Pd16CdSi15 in Cm, dilute Cd solute
functional: r2SCAN meta-GGA
impurity solution enthalpy: 0.22 eV
dissolution energy per dopant atom at saturation: 0.26 eV
change in supercell volume induced by a single dopant atom: 6.2 Å^3
solute-vacancy binding energy: -0.04 eV